Computed values

A Cr substitutional on Ga in CuAu-ordered Ga<sub>0.5</sub>Al<sub>0.5</sub>As (ordered alloy) was studied in r2SCAN meta-GGA, where its distance from the Cr atom to its nearest neighbour, As (charge +1) equals 2.42 Å, its displacement of the Cr atom from the lattice site (charge +1) equals 0.04 Å, its distance from the Cr atom to its nearest neighbour, As (charge 0) equals 2.46 Å, its displacement of the Cr atom from the lattice site (charge 0) equals 0.03 Å, its distance from the Cr atom to its nearest neighbour, As (charge -1) equals 2.48 Å and its displacement of the Cr atom from the lattice site (charge -1) equals 0.01 Å.
Interstitial Cr in AlAs (aluminum arsenide) was studied in HSE06 hybrid DFT, where its distance from the Cr atom to its nearest neighbour, As (charge +2) equals 2.48 Å.
Within HSE06 hybrid DFT, interstitial Cr in InAs (indium arsenide) (remark: this charge state isn't settled) is found to have a distance from the Cr atom to its nearest neighbour, As (charge +1) of 2.65 Å.